## orthorhombic Hf2O8TiZr (Cmm2, orthorhombic), +1.2% biaxial strain in the (001) plane
r²SCAN results
E_strain: 4.002 meV per atom
half-trace of the in-plane stress tensor (compression negative): 4.349 GPa

## rhombohedral PbSSeSn (R-3m, rhombohedral), -3% biaxial strain in the (0001) plane
HSE06 results
E_strain: 13.44 meV per atom
half-trace of the in-plane stress tensor (compression negative): -2.280 GPa

## orthorhombic Cu2GeHgS2Te2 (Fmm2, orthorhombic), -0.8% biaxial strain in the (010) plane
PET-OMat-S (machine-learned potential) results
E_strain: 1.049 meV per atom
half-trace of the in-plane stress tensor (compression negative): -0.809 GPa

## rock-salt GaN (Fm-3m, cubic), -3% biaxial strain in the (111) plane, other dimensions held
TM results
E_strain: 29.47 meV per atom
half-trace of the in-plane stress tensor (compression negative): -18.28 GPa

## A15 SnTa3, -2.4% biaxial strain in the (001) plane
PET-OMat-S (machine-learned potential) results
E_strain: 18.39 meV per atom
half-trace of the in-plane stress tensor (compression negative): -7.127 GPa

## rhombohedral Ga4InP5 (R3m, rhombohedral), +2% uniaxial strain along [0001]
PBEsol results
E_strain: 3.866 meV per atom
uniaxial tensile stress (negative in compression): 2.931 GPa

## RbBeCl3 (Cmc21), +2.4% uniaxial strain along [001], other dimensions held
PET-OMat-S (machine-learned potential) results
E_strain: 1.500 meV per atom
uniaxial tensile stress (negative in compression): 0.654 GPa

## monoclinic Cs2O2S2W (C2/c, monoclinic), -0.75% biaxial strain in the (001) plane
PBEsol results
E_strain: 0.276 meV per atom
half-trace of the in-plane stress tensor (compression negative): -0.202 GPa

## orthorhombic CsI4Li2Rb (Imm2, orthorhombic), +2% biaxial strain in the (100) plane
MACE-MPA-0 (machine-learned potential) results
E_strain: 1.992 meV per atom
half-trace of the in-plane stress tensor (compression negative): 0.364 GPa

## tetragonal CaPb2SnTe4 (P4/mmm, tetragonal), +1.2% biaxial strain in the (001) plane
r²SCAN results
E_strain: 3.445 meV per atom
half-trace of the in-plane stress tensor (compression negative): 1.313 GPa

## orthorhombic Be2CdS2Se (Imm2, orthorhombic), +0.8% uniaxial strain along [100]
r²SCAN results
E_strain: 0.399 meV per atom
uniaxial tensile stress (negative in compression): 0.864 GPa

## monoclinic MgNaO2Rb (C2/c, monoclinic), +3% biaxial strain in the (001) plane
TM results
E_strain: 8.472 meV per atom
half-trace of the in-plane stress tensor (compression negative): 2.802 GPa

## tetragonal AgGaHg2S4 (I-42m, tetragonal), +2% biaxial strain in the (001) plane, other dimensions held
LDA results
E_strain: 8.123 meV per atom
half-trace of the in-plane stress tensor (compression negative): 2.760 GPa

## alpha-O7V2Zn2, +2.25% shear strain between [010] and [100]
r²SCAN results
E_strain: 0.523 meV per atom
τ_shear: 0.566 GPa

## trigonal Ga4SeTe3 (P3m1, trigonal), +1.5% shear strain between [0001] and [11-20]
r2SCAN+D3(BJ) results
E_strain: 0.171 meV per atom
τ_shear: 0.125 GPa

## wurtzite InN, +3% shear strain between [1-100] and [0001]
OFR2 results
E_strain: 2.002 meV per atom
τ_shear: 1.392 GPa